Relaxed structures from a DFT study of As on Ga's site next to Mg on Ga's site in GaAs (F-43m)

They can include metastable forms and reference structures, such as a clean host or a free molecule. Learned potentials proposed many of the starting structures, and made any amorphous part.

A periodic cell (As129Ga126Mg, charge +1), relaxed in DD-r2SCAN (8.6% exact exchange):
256
Lattice="-11.3151 11.3151 11.3151 11.3151 -11.3151 11.3151 11.3151 11.3151 -11.3151" pbc="T T T"
As 12.724 9.9 -9.894
As 9.897 12.726 -9.897
Ga 11.312 8.48 -8.48
As 12.735 7.072 -7.073
As 9.891 9.905 -7.058
As 7.076 12.719 -7.06
Ga 8.512 8.426 -5.674
As 12.732 4.244 -4.24
As 9.927 7.072 -4.235
As 7.088 9.912 -4.248
As 4.242 12.752 -4.243
Ga 8.483 5.628 -2.896
Ga 11.303 2.844 -2.829
Ga 16.97 2.833 -2.825
Ga 2.798 5.626 -2.774
Ga 14.142 5.665 -2.823
As 5.635 8.462 -2.85
Ga 11.353 8.522 -2.838
Ga 8.55 11.352 -2.773
Ga 5.666 14.158 -2.819
Ga 2.831 16.977 -2.828
As 7.025 7.026 -1.46
As 9.979 9.948 -1.457
As 12.721 1.425 -1.414
As 18.386 1.414 -1.416
As 4.22 4.199 -1.411
As 15.557 4.245 -1.413
As 9.888 4.268 -1.407
As 12.726 7.074 -1.411
As 4.237 9.912 -1.398
As 1.425 12.719 -1.409
As 7.079 12.744 -1.406
As 4.244 15.564 -1.412
As 1.414 18.389 -1.415
Ga 11.308 0.009 -0.004
Ga 2.802 2.8 0.014
Ga 8.48 2.836 -0.005
Ga 14.153 2.822 -0.001
Ga 19.794 2.823 0.004
Ga 5.589 5.628 -0.002
Ga 11.332 5.655 0.031
Ga 16.966 5.655 0.006
Ga 2.811 8.426 0.027
Mg 8.511 8.541 0.026
Ga 2.822 14.161 -0.001
Ga 2.825 19.8 0.004
Ga 5.713 11.352 0.065
As 7.074 -1.412 1.412
As 4.244 1.412 1.417
As 9.897 1.424 1.411
As 15.566 1.408 1.41
As 1.41 4.239 1.421
As 12.749 4.224 1.414
As 18.385 4.238 1.421
As 7.079 4.268 1.403
As 4.25 7.072 1.442
As 1.427 9.905 1.406
As 12.723 9.899 1.417
As -1.411 12.726 1.412
As 4.217 12.741 1.408
As 9.905 12.721 1.419
As 1.408 15.564 1.413
As 9.939 7.017 1.454
As 7.029 9.948 1.494
Ga 11.311 -2.82 2.826
Ga 2.829 -0.003 2.831
Ga 8.482 0.009 2.823
Ga 14.13 0.014 2.811
Ga 19.798 -0.006 2.827
Ga -0.006 2.825 2.834
Ga 5.656 2.844 2.818
Ga 11.312 2.836 2.827
Ga 16.966 2.823 2.834
Ga 2.821 5.65 2.842
Ga 8.517 5.655 2.847
Ga 14.142 5.659 2.83
Ga 0.005 8.48 2.827
Ga 11.319 8.459 2.833
Ga 2.832 11.314 2.841
Ga 0.004 14.14 2.824
Ga 5.662 14.142 2.832
Ga 2.831 16.972 2.826
Ga 5.647 8.522 2.868
Ga 8.469 11.337 2.859
As 7.07 -4.243 4.243
As 4.255 -1.413 4.233
As 9.893 -1.412 4.239
As 15.554 -1.411 4.218
As 1.415 1.415 4.242
As 7.071 1.425 4.235
As 12.726 1.417 4.241
As -1.417 4.249 4.238
As 4.245 4.244 4.247
As 15.562 4.246 4.244
As -4.245 7.074 4.244
As 1.412 7.072 4.249
As 7.074 7.074 4.241
As -1.409 9.9 4.238
As 9.903 9.899 4.238
As 1.413 12.73 4.245
As -1.409 15.554 4.239
As 4.24 15.557 4.241
As 9.9 4.224 4.264
As 12.744 7.072 4.259
As 4.219 9.904 4.277
As 7.071 12.754 4.272
Ga 2.85 -2.828 5.643
Ga 14.106 -2.773 5.62
Ga 11.296 0.014 5.645
Ga 16.921 0.018 5.64
Ga 14.132 2.844 5.647
Ga -2.815 14.115 5.632
Ga -5.604 16.941 5.627
Ga 5.657 -5.658 5.658
Ga 11.304 -5.654 5.659
Ga 8.478 -2.824 5.656
Ga 0.012 -0.001 5.662
Ga 5.659 0.008 5.65
Ga -2.831 2.846 5.652
Ga 2.83 2.829 5.659
Ga 8.484 2.822 5.667
Ga -5.658 5.662 5.661
Ga -0.003 5.657 5.661
Ga 5.662 5.665 5.657
Ga 11.315 5.659 5.656
Ga -2.826 8.484 5.655
Ga 2.814 8.487 5.679
Ga 8.488 8.49 5.654
Ga 0.001 11.312 5.659
Ga 5.656 11.323 5.668
Ga 11.312 11.31 5.654
Ga 2.83 14.144 5.66
Ga 0.013 16.965 5.651
As 15.519 -4.262 7.034
As 1.448 -1.411 7.049
As -1.422 1.426 7.047
As -4.241 15.514 7.05
As 7.069 -7.062 7.082
As 4.244 -4.244 7.071
As 9.891 -4.243 7.072
As 7.067 -1.411 7.07
As 12.704 -1.411 7.069
As 4.249 1.419 7.069
As 9.895 1.408 7.081
As -4.242 4.249 7.074
As 1.412 4.242 7.07
As 7.072 4.245 7.072
As 12.73 4.246 7.076
As -7.065 7.074 7.08
As -1.415 7.073 7.074
As 4.242 7.071 7.074
As 9.901 7.073 7.07
As -4.241 9.898 7.071
As 1.404 9.902 7.084
As 7.074 9.903 7.072
As 12.728 9.899 7.071
As -1.412 12.727 7.073
As 4.24 12.734 7.079
Ga 14.125 0.018 8.435
Ga 11.313 -8.488 8.493
Ga 8.477 -5.653 8.496
Ga 5.653 -2.826 8.487
Ga 11.292 -2.83 8.487
Ga 2.838 0.008 8.486
Ga 8.479 -0.004 8.489
Ga 0.003 2.827 8.491
Ga 5.661 2.833 8.484
Ga 11.319 2.823 8.481
Ga -2.825 5.661 8.492
Ga 2.828 5.657 8.487
Ga 8.492 5.655 8.481
Ga -5.652 8.486 8.493
Ga -0.007 8.487 8.493
Ga 5.657 8.489 8.483
Ga 11.315 8.485 8.483
Ga -2.83 11.312 8.484
Ga 2.82 11.323 8.489
Ga 8.488 11.318 8.485
Ga -5.662 14.118 8.483
As 9.894 -7.075 9.903
As 7.065 -4.242 9.907
As 12.704 -4.248 9.906
As 4.242 -1.412 9.904
As 9.893 -1.417 9.905
As 1.442 1.439 9.901
As 7.07 1.414 9.901
As -1.411 4.245 9.903
As 9.906 4.238 9.899
As 4.253 4.253 9.899
As -4.238 7.073 9.907
As 1.413 7.072 9.9
As 7.077 7.073 9.895
As -7.074 9.898 9.904
As -1.418 9.903 9.904
As 4.24 9.904 9.897
As 9.899 9.898 9.897
As -4.243 12.725 9.902
Ga 11.296 -5.674 11.331
Ga 2.824 -2.825 11.318
Ga 8.478 -2.832 11.318
Ga 0.029 0.022 11.299
Ga 5.655 0.003 11.317
Ga 11.312 -0.006 11.312
Ga -2.811 2.837 11.333
Ga 2.846 2.846 11.315
Ga 8.49 2.823 11.309
Ga -5.653 5.661 11.32
Ga 0.004 5.66 11.317
Ga 5.667 5.662 11.307
Ga 11.315 5.66 11.31
Ga -2.826 8.488 11.319
Ga 2.826 8.491 11.308
Ga 8.488 8.483 11.308
Ga -5.661 11.312 11.315
Ga 5.659 11.311 11.308
Ga 11.305 11.305 11.318
As 4.24 -4.242 12.73
As 9.896 -4.241 12.732
As 7.068 -1.417 12.728
As 4.241 1.419 12.735
As -4.242 4.245 12.734
As 1.416 4.244 12.732
As 7.073 4.24 12.723
As -7.071 7.073 12.73
As -1.412 7.071 12.733
As 4.242 7.072 12.721
As 9.902 7.074 12.725
As 1.409 9.903 12.723
As 7.075 9.899 12.723
Ga 8.48 -5.655 14.145
Ga 5.653 -2.83 14.144
Ga 2.825 -0.005 14.141
Ga 8.489 -0.01 14.135
Ga -0.001 2.826 14.143
Ga 5.664 2.827 14.143
Ga 8.501 5.641 14.126
Ga -2.828 5.66 14.149
Ga 2.83 5.661 14.134
Ga -5.652 8.487 14.138
Ga 5.657 8.485 14.122
As 7.072 1.401 15.548
As 7.076 7.067 15.534
As 4.241 -1.416 15.558
As 1.413 1.413 15.558
As -1.413 4.244 15.56
As 4.234 4.249 15.563
As 1.414 7.067 15.559
Ga 2.836 -2.831 16.981
Ga 5.659 -0.01 16.968
Ga -2.829 2.846 16.991
Ga 2.828 2.817 16.973
As -1.41 1.419 18.386
As 4.239 1.402 18.384
As 1.418 4.249 18.379
Ga 2.824 -0.01 19.803
As 1.403 1.401 21.217

A periodic cell (As129Ga126Mg, net moment 1 μB), relaxed in DD-r2SCAN (8.6% exact exchange):
256
Lattice="-11.3151 11.3151 11.3151 11.3151 -11.3151 11.3151 11.3151 11.3151 -11.3151" pbc="T T T"
As 7.069 7.07 -7.071
As 12.737 7.059 -7.057
As 9.896 9.897 -7.061
Ga 5.656 5.657 -5.656
Ga 16.977 5.651 -5.652
Ga 8.484 14.142 -5.655
Ga 11.313 5.646 -5.646
Ga 8.478 8.477 -5.649
Ga 11.313 11.312 -5.648
As 7.072 4.242 -4.243
As 12.732 4.238 -4.239
As 4.252 7.083 -4.244
As 9.9 7.07 -4.239
As 7.071 9.903 -4.241
As 4.238 12.729 -4.239
As 9.897 12.727 -4.241
Ga 11.317 2.826 -2.825
Ga 16.95 2.846 -2.805
Ga 2.839 5.676 -2.831
Ga 8.485 5.655 -2.825
Ga 14.128 5.671 -2.826
Ga 5.661 8.491 -2.825
Ga 11.307 8.491 -2.824
Ga 2.825 11.313 -2.826
Ga 8.485 11.313 -2.825
Ga 5.664 14.134 -2.828
Ga 2.85 16.947 -2.836
As 12.732 1.414 -1.414
As 18.318 1.466 -1.365
As 4.245 4.246 -1.42
As 9.901 4.242 -1.413
As 15.532 4.267 -1.412
As 7.072 7.073 -1.413
As 12.718 7.082 -1.412
As 4.242 9.901 -1.412
As 9.898 9.904 -1.41
As 1.412 12.728 -1.413
As 7.074 12.725 -1.411
As 4.254 15.545 -1.412
As 1.44 18.345 -1.414
As 0.033 -0.015 0.034
Ga 11.318 0.003 0
Ga 16.945 0.035 0.011
Ga 2.84 2.841 0.011
Ga 8.488 2.824 -0.003
Ga 14.137 2.835 0.003
Ga 19.728 2.873 -0.02
Ga 5.659 5.658 0.001
Ga 11.31 5.661 0.003
Ga 16.958 5.668 0.001
Ga 2.825 8.486 0
Ga 8.484 8.488 0.005
Ga 5.657 11.312 0.004
Ga 2.833 14.135 0.001
Ga 0.005 16.953 0.005
Ga 2.865 19.759 -0.029
As 7.075 -1.415 1.415
As 12.73 -1.413 1.412
As 4.248 1.412 1.411
As 9.902 1.416 1.416
As 15.529 1.418 1.439
As 1.408 4.245 1.409
As 7.071 4.235 1.406
As 12.722 4.247 1.418
As 4.24 7.07 1.411
As 9.898 7.073 1.417
As 1.407 9.9 1.407
As 7.071 9.9 1.419
As -1.414 12.728 1.413
As 4.244 12.727 1.417
As 1.419 15.547 1.42
As -1.415 18.345 1.441
As 21.127 1.468 1.465
As 1.483 21.13 1.483
Ga 5.666 -2.83 2.831
Ga 11.315 -2.823 2.823
Ga 16.966 -2.83 2.829
Ga 8.489 0.003 2.83
Ga 14.126 0.002 2.843
Ga 0.01 2.842 2.841
Ga 5.66 2.831 2.831
Ga 11.311 2.833 2.835
Ga 16.96 2.833 2.831
Ga 8.484 5.648 2.819
Ga -2.832 5.676 2.84
Ga 2.828 5.658 2.829
Ga 14.138 5.66 2.831
Ga -0.001 8.486 2.826
Ga 5.654 8.484 2.83
Ga 11.307 8.494 2.834
Ga -2.827 11.313 2.826
Ga 2.82 11.311 2.82
Ga 8.485 11.316 2.837
Ga 0 14.135 2.834
Ga 5.663 14.135 2.836
Ga 2.833 16.961 2.833
Ga 2.854 0.018 2.855
Ga 19.761 -0.03 2.855
Ga -2.837 16.947 2.851
Ga -0.03 19.759 2.865
As 7.072 -4.245 4.244
As 12.732 -4.235 4.236
As 9.9 -1.414 4.243
As 15.554 -1.413 4.244
As 1.41 1.412 4.248
As 7.073 1.416 4.245
As -1.421 4.247 4.246
As 4.241 4.24 4.242
As 9.899 4.249 4.248
As 15.552 4.247 4.248
As 1.411 7.07 4.241
As 7.071 7.052 4.224
As 12.724 7.074 4.243
As -1.413 9.901 4.243
As 4.226 9.899 4.227
As -4.24 12.729 4.239
As 1.416 12.727 4.245
As 4.246 15.553 4.247
As 4.251 -1.419 4.252
As 12.717 1.415 4.253
As 18.374 1.42 4.252
As -4.245 7.083 4.252
As 9.897 9.902 4.251
As 7.072 12.726 4.253
As -1.413 15.545 4.255
Ga 8.455 8.481 5.646
Ga 2.831 -2.83 5.667
Ga 8.486 -2.83 5.656
Ga 14.143 -2.826 5.657
Ga 5.664 0.004 5.665
Ga 11.308 0 5.664
Ga 16.963 -0.002 5.664
Ga 2.83 2.831 5.661
Ga 8.486 2.835 5.661
Ga 14.139 2.828 5.659
Ga -5.657 5.657 5.657
Ga 0 5.658 5.66
Ga 5.655 5.659 5.656
Ga 11.31 5.669 5.667
Ga -2.826 8.491 5.661
Ga 2.829 8.484 5.655
Ga 0.003 11.312 5.658
Ga 5.653 11.284 5.654
Ga -2.829 14.134 5.665
Ga 2.835 14.135 5.664
As 7.034 9.852 7.034
As 12.757 -7.039 7.059
As 4.243 -4.245 7.073
As 9.899 -4.244 7.07
As 1.414 -1.415 7.076
As 7.073 -1.416 7.073
As 12.727 -1.415 7.073
As 4.244 1.416 7.074
As 9.896 1.416 7.074
As -4.243 4.242 7.073
As 1.406 4.235 7.072
As 12.726 4.241 7.071
As 7.073 4.251 7.074
As -7.072 7.07 7.069
As -1.414 7.073 7.073
As 4.223 7.052 7.072
As 9.897 7.091 7.08
As -4.242 9.903 7.072
As 1.418 9.9 7.072
As 12.723 9.902 7.055
As -1.412 12.725 7.075
As 4.252 12.726 7.072
As 7.07 15.548 7.071
Ga 8.477 -5.66 8.478
Ga 5.656 -2.83 8.487
Ga 11.311 -2.83 8.483
Ga 2.83 0.003 8.49
Ga 8.485 0 8.486
Ga -0.004 2.824 8.489
Ga 5.66 2.835 8.486
Ga 11.315 2.827 8.487
Ga 2.819 5.648 8.485
Ga -2.825 5.655 8.486
Ga 8.49 5.668 8.49
Ga -5.649 8.477 8.479
Ga 0.004 8.488 8.485
Ga 5.646 8.481 8.456
Ga 11.366 8.46 8.501
Ga -2.826 11.313 8.486
Ga 2.836 11.316 8.485
Mg 8.478 11.355 8.479
Ga -5.655 14.142 8.485
As 9.895 -7.073 9.896
As 7.069 -4.244 9.9
As 12.727 -4.242 9.9
As 4.242 -1.414 9.9
As 9.897 -1.416 9.898
As 1.415 1.416 9.902
As 7.074 1.416 9.897
As -1.414 4.242 9.902
As 4.247 4.249 9.9
As 9.899 4.242 9.9
As -4.24 7.069 9.9
As 1.416 7.073 9.899
As 7.079 7.091 9.898
As 9.941 9.833 9.941
As -7.062 9.897 9.896
As -1.411 9.904 9.898
As 4.25 9.902 9.898
As -4.242 12.727 9.898
Ga 11.305 -5.656 11.306
Ga 2.822 -2.823 11.316
Ga 8.483 -2.83 11.312
Ga 0 0.003 11.319
Ga 5.663 0 11.308
Ga 11.31 -0.002 11.311
Ga -2.826 2.826 11.318
Ga 2.834 2.833 11.312
Ga 8.486 2.828 11.316
Ga -5.646 5.646 11.314
Ga 0.002 5.661 11.311
Ga 5.666 5.669 11.311
Ga -2.825 8.491 11.308
Ga 2.833 8.494 11.307
Ga -5.649 11.312 11.314
Ga 8.5 8.46 11.367
As 4.235 -4.235 12.733
As 9.899 -4.242 12.728
As 1.411 -1.413 12.731
As 7.072 -1.415 12.728
As -1.414 1.414 12.733
As 4.252 1.415 12.718
As -4.24 4.238 12.732
As 1.417 4.247 12.723
As 7.07 4.241 12.727
As -7.058 7.059 12.738
As -1.413 7.082 12.719
As 4.242 7.074 12.725
As 7.055 9.902 12.723
As 7.058 -7.038 12.758
Ga 5.656 -2.826 14.143
Ga 2.842 0.002 14.127
Ga 0.003 2.835 14.138
Ga 5.658 2.828 14.14
Ga -2.826 5.671 14.128
Ga 2.83 5.66 14.139
As 1.438 1.418 15.53
As -1.413 4.267 15.533
As 4.243 -1.413 15.555
As 4.248 4.247 15.553
Ga 0.01 0.035 16.946
Ga 2.828 -2.83 16.967
Ga 5.663 -0.002 16.964
Ga -2.805 2.846 16.951
Ga 2.83 2.833 16.961
Ga 0 5.668 16.959
As -1.366 1.466 18.319
As 4.251 1.42 18.374
Ga -0.021 2.873 19.729
Ga 2.854 -0.03 19.762
As 1.464 1.468 21.128

A periodic cell (As129Ga126Mg, charge -1), relaxed in DD-r2SCAN (8.6% exact exchange):
256
Lattice="-11.3151 11.3151 11.3151 11.3151 -11.3151 11.3151 11.3151 11.3151 -11.3151" pbc="T T T"
As 7.072 7.072 -7.074
As 9.896 9.899 -7.075
As 12.737 7.041 -7.039
Ga 5.66 5.66 -5.66
Ga 8.486 8.484 -5.658
Ga 11.312 11.311 -5.661
Ga 8.481 14.146 -5.656
Ga 11.318 5.635 -5.634
As 7.076 4.244 -4.245
As 12.733 4.228 -4.23
As 4.255 7.086 -4.247
As 9.901 7.07 -4.242
As 7.073 9.903 -4.244
As 4.229 12.729 -4.23
As 9.898 12.727 -4.246
As 4.241 18.387 -4.243
Ga 11.318 2.82 -2.819
Ga 16.957 2.842 -2.799
Ga 2.844 5.676 -2.835
Ga 8.487 5.658 -2.827
Ga 14.129 5.669 -2.823
Ga 5.665 8.493 -2.828
Ga 11.309 8.492 -2.829
Ga 2.82 11.313 -2.82
Ga 8.487 11.314 -2.829
Ga 5.663 14.134 -2.826
Ga 2.847 16.949 -2.831
As 12.735 1.41 -1.41
As 18.327 1.471 -1.361
As 9.9 4.241 -1.413
As 4.256 4.257 -1.42
As 15.534 4.268 -1.411
As 1.413 7.069 -1.415
As 7.079 7.078 -1.413
As 12.717 7.082 -1.413
As 4.242 9.899 -1.412
As 9.901 9.906 -1.413
As 1.41 12.73 -1.41
As 7.076 12.724 -1.411
As 4.256 15.544 -1.411
As 1.444 18.348 -1.412
Ga 11.318 0.004 0.001
Ga 16.955 0.034 0.011
Ga 2.832 2.835 -0.028
Ga 8.484 2.824 -0.004
Ga 14.141 2.834 0.005
Ga 19.719 2.881 0.01
Ga 5.665 5.664 -0.003
Ga 11.31 5.661 0.003
Ga 16.948 5.68 0.006
Ga 2.826 8.482 -0.001
Ga 8.489 8.491 0.004
Ga 5.659 11.311 0.004
Ga 2.834 14.137 0.003
Ga 0.006 16.959 0.006
Ga 2.871 19.748 -0.006
As 0.051 -0.003 0.051
As 7.071 -1.415 1.414
As 12.733 -1.409 1.408
As 18.379 -1.411 1.409
As 4.228 1.406 1.403
As 9.899 1.414 1.415
As 15.534 1.419 1.439
As 1.403 4.228 1.403
As 7.067 4.232 1.407
As 12.723 4.246 1.418
As -1.415 7.069 1.413
As 4.239 7.065 1.412
As 9.898 7.072 1.417
As 1.407 9.898 1.407
As 7.071 9.898 1.419
As -1.41 12.73 1.41
As 4.245 12.725 1.418
As 1.421 15.549 1.421
As -1.412 18.348 1.444
As 21.074 1.496 1.49
As 1.507 21.072 1.507
Ga 5.665 -2.834 2.834
Ga 11.316 -2.817 2.816
Ga 16.974 -2.825 2.823
Ga 2.843 -0.018 2.843
Ga 8.484 0.001 2.829
Ga 14.131 0.004 2.841
Ga -0.028 2.835 2.832
Ga 5.646 2.82 2.82
Ga 11.31 2.831 2.832
Ga 16.962 2.838 2.835
Ga 2.819 5.645 2.819
Ga 8.481 5.644 2.819
Ga -2.835 5.676 2.844
Ga 14.135 5.663 2.833
Ga -0.001 8.482 2.826
Ga 5.652 8.48 2.829
Ga 11.305 8.494 2.837
Ga -2.821 11.313 2.821
Ga 2.82 11.309 2.82
Ga 8.486 11.313 2.84
Ga 0.003 14.137 2.834
Ga 5.667 14.131 2.838
Ga -2.831 16.949 2.847
Ga 2.837 16.963 2.837
Ga 19.753 -0.002 2.86
Ga -0.007 19.747 2.871
As 7.076 -4.247 4.246
As 12.734 -4.225 4.225
As 9.899 -1.414 4.242
As 15.557 -1.412 4.243
As 1.403 1.406 4.229
As 7.068 1.416 4.242
As 4.237 4.236 4.237
As 9.899 4.245 4.245
As 1.412 7.065 4.239
As 7.071 7.051 4.226
As 12.723 7.075 4.246
As -1.412 9.899 4.243
As 4.227 9.899 4.227
As -4.23 12.729 4.229
As 1.417 12.726 4.246
As 4.249 15.549 4.249
As 4.259 -1.419 4.259
As 12.718 1.414 4.252
As 18.356 1.42 4.271
As 15.549 4.249 4.251
As -1.42 4.257 4.256
As -4.247 7.086 4.255
As 9.898 9.902 4.255
As 7.074 12.725 4.255
As -1.411 15.544 4.257
Ga 11.321 -5.635 5.633
Ga 2.82 2.82 5.647
Ga 5.666 -5.667 5.666
Ga 2.834 -2.834 5.665
Ga 8.488 -2.832 5.659
Ga 14.145 -2.824 5.654
Ga 5.667 -0.001 5.668
Ga 11.308 -0.001 5.663
Ga 16.953 0.003 5.675
Ga 8.482 2.833 5.657
Ga 14.137 2.829 5.661
Ga -5.66 5.66 5.661
Ga -0.004 5.664 5.665
Ga 5.652 5.654 5.652
Ga 11.307 5.666 5.665
Ga -2.828 8.493 5.665
Ga 2.829 8.48 5.652
Ga 8.456 8.479 5.653
Ga 0.004 11.311 5.659
Ga 5.655 11.281 5.655
Ga -2.826 14.134 5.663
Ga 2.838 14.131 5.667
As 12.758 -7.017 7.039
As 7.037 9.858 7.037
As 4.245 -4.247 7.076
As 9.9 -4.246 7.07
As 1.414 -1.415 7.071
As 7.077 -1.416 7.078
As 12.727 -1.416 7.073
As 4.241 1.416 7.068
As 9.896 1.416 7.073
As -4.245 4.244 7.076
As 1.406 4.232 7.067
As 7.073 4.249 7.073
As 12.726 4.242 7.072
As -1.413 7.078 7.079
As 4.225 7.051 7.071
As 9.903 7.086 7.077
As -4.244 9.903 7.073
As 1.419 9.898 7.071
As -1.412 12.724 7.076
As 4.255 12.725 7.075
As 7.073 15.546 7.074
Ga 8.485 -5.669 8.486
Ga 5.659 -2.832 8.489
Ga 11.313 -2.834 8.484
Ga 2.829 0.001 8.485
Ga 8.489 -0.002 8.489
Ga -0.004 2.824 8.484
Ga 5.657 2.833 8.482
Ga 11.313 2.829 8.487
Ga 2.819 5.644 8.481
Ga -2.827 5.658 8.488
Ga 8.488 5.671 8.489
Ga -5.658 8.484 8.486
Ga 0.004 8.491 8.489
Ga 5.653 8.479 8.456
Ga 11.354 8.465 8.513
Ga -2.83 11.314 8.487
Ga 2.84 11.313 8.486
Mg 8.496 11.343 8.496
Ga -5.656 14.146 8.481
As 9.897 -7.086 9.897
As 7.07 -4.246 9.9
As 4.242 -1.414 9.899
As 9.9 -1.419 9.9
As 1.414 1.414 9.9
As 7.073 1.416 9.896
As -1.413 4.241 9.9
As 4.245 4.245 9.899
As 9.899 4.244 9.9
As -4.242 7.07 9.901
As 1.417 7.072 9.898
As 7.077 7.086 9.903
As 9.942 9.82 9.942
As -7.075 9.899 9.897
As -1.413 9.906 9.901
As 4.255 9.902 9.898
As -4.246 12.727 9.898
Ga 11.304 -5.668 11.305
Ga 2.816 -2.818 11.317
Ga 8.484 -2.834 11.314
Ga 0.001 0.004 11.318
Ga 5.663 -0.001 11.308
Ga 11.311 -0.003 11.312
Ga -2.819 2.82 11.318
Ga 2.832 2.831 11.311
Ga 8.487 2.829 11.313
Ga -5.635 5.635 11.318
Ga 0.002 5.661 11.31
Ga 5.665 5.666 11.307
Ga -2.829 8.492 11.309
Ga 2.837 8.494 11.305
Ga -5.661 11.311 11.313
Ga 8.513 8.465 11.354
As 4.225 -4.225 12.734
As 1.408 -1.409 12.733
As 7.073 -1.416 12.727
As -1.411 1.41 12.735
As 4.252 1.414 12.718
As -4.23 4.228 12.733
As 1.418 4.246 12.723
As 7.072 4.242 12.726
As -7.039 7.041 12.737
As -1.413 7.082 12.718
As 4.246 7.075 12.723
As 7.039 -7.018 12.758
Ga 5.653 -2.824 14.145
Ga 2.841 0.004 14.131
Ga 0.005 2.834 14.142
Ga 5.661 2.829 14.137
Ga -2.823 5.669 14.13
Ga 2.833 5.663 14.135
As 1.439 1.419 15.535
As 4.251 4.249 15.549
As -1.411 4.268 15.534
As 4.243 -1.412 15.557
Ga 2.823 -2.825 16.974
Ga 0.011 0.034 16.956
Ga 5.675 0.003 16.953
Ga -2.799 2.842 16.957
Ga 2.835 2.838 16.962
As -1.361 1.471 18.328
As 1.409 -1.411 18.379
As 4.271 1.42 18.356
Ga 0.01 2.881 19.719
Ga 2.859 -0.002 19.753
As 1.49 1.497 21.074
